* rhombohedral GaAl$_{3}$As$_{3}$Bi [R3m], neutral aluminum-site vacancy (next to 1 As and 3 Bi), 32-atom cell: hybrid DFT (HSE06) calculated E$_{gap}$ (HOMO-LUMO) 0.000 eV
* ZrTi5N6 [C2/m], (100) surface, 13.0 Å film: DFT-PBE nearest-neighbor distance averaged over all atoms 2.096 Å, film thickness measured between the outermost atomic centers 10.98 Å, min. internuclear distance 2.029 Å
* Ge5SSeTe3 [No. 8]: DFT-PBE E$_{form}$ -0.14 eV atom⁻¹
* orthorhombic Ba$_{2}$ZrTaO$_{6}$ [Cmmm]: DFT-PBEsol N(E) within ~0.4 eV of E$_{F}$ 0.188 states/eV per atom